Calculated properties

bare Cu(110), ordered monolayer of the amine C10H6F17N (R-NH2 → RNH2*, R = 1H,1H,2H,2H-perfluorodecyl) by rev-vdW-DF2 (remark: not checked against measurements; a thicker slab binds a little more weakly; a small difference, which magnifies errors) => ΔE_rxn per additional molecule for a coverage change from 2.79 to 3.19 nm⁻² (exothermic if negative) -1.4 eV, ΔE_rxn per additional molecule for a coverage change from 3.19 to 3.72 nm⁻² (exothermic if negative) -1.8 eV
aqueous-phase Ge–H scission of GeH₃-H by the NH₂O⁻ ion, 3 extra explicit H2O, [etchant] = 1 M, direct, adduct-free alternative to the lowest pathway found by DLPNO-CCSD(T)/CBS//B3LYP-D4 plus ωB97M-V/SMD solvation (remark: this method missed its lab check; ωB97M-V's barriers for Ge and SiGe are far above those from measured etch rates) => effective activation Gibbs energy at 25 °C (maximum rise above the lowest preceding minimum, reactants included) 140.8 kJ/mol
O interstitial defect near the Al₂SiO₅–GaN(0001) interface, 3.1 Å into the amorphous Al2SiO5 from interface 2, the N face, (000-1), of GaN against Al2SiO5, bonded to 1 Al + 1 O at charge +1, bonded to 1 Al + 1 Si at charge -2 by hybrid DFT (HSE06) (remark: one site in one model; a metastable level; includes a wider rearrangement of the stack; the defect moves or rebonds away from this site; this method missed its lab check; includes rebonding) => vertical charge transition level above the GaN VBM (charge -1 → -2) 3.96 eV, lattice relaxation energy following the vertical -1 → -2 transition 2.27 eV, mass-weighted displacement ΔQ between charge states -1 and -2 10.0 amu^½ Å
bare (100) surface of Si₀.₅Ge₀.₅, p(2×2) reconstructed with tilted dimers, etch step (*Ge)2(*SiF)GeF → (*Ge)2GeF2 + *Si (F moving from its neighbour; once the site has reacted with 1 F2), simulation box with 1.22 nm² in-plane area by HSE06-D3(BJ)//r²SCAN+rVV10 (remark: r2SCAN+rVV10 missed its lab check on barriers; one random arrangement of the alloy) => activation energy 2.52 eV, Ea (reverse) 0.08 eV
orthorhombic Pbcn Hf₀.₅Zr₀.₅O₂, polar-phase (011) in-plane lattice, ε∥ = +2%, this phase in its lowest-energy epitaxial orientation, single quasirandom Hf₁₆Zr₁₆O₆₄ supercell by DFT (PBEsol) (remark: not checked against measurements) => computed bandgap 4.42 eV
InAl3As4 (P-43m), Rh on Al's site, an ordered alloy by DFT (r2SCAN) => Q_Bader(Rh), q = +2 -0.02 e, Q_Bader(Rh), q = -2 -0.11 e
ZrSi₂ (zirconium disilicide) (Cmcm), Ga diffusion by exchange with a vacancy, on Si's site, paired with a Si vacancy, axes c < a < b by DFT (r2SCAN) (remark: not checked against measurements) => solute–vacancy binding energy (positive = attractive) -0.09 eV
amorphous SiBCN with 8 at.% H (Si₂₈B₂₄N₅₄C₈H₁₀ model), reaction B-N + CH3OH → B-OCH3 + H-N of one molecule with one B-N bond, bond with the minimum transition-state energy among those sampled by r²SCAN on r²SCAN+rVV10 geometries (remark: barely checked against measurements; the glass is a bond-switching model; this glass's gap and easiest reactions may be those of defects; probably about 0.2 eV too low, to judge by coupled cluster on molecules; the molecule may have easier ways to react; the attacked bond doesn't fully break) => activation barrier ΔE‡ referenced to the molecule's most stable precursor state at the bond 0.06 eV